DFT results

Formula & Symmetry & Theory & Remark & Highest-frequency Γ mode without LO–TO splitting [cm^-1] \\
\hline
Ir3Mg & Cmmm, orthorhombic & rVV10 & without LO-TO splitting & 307 \\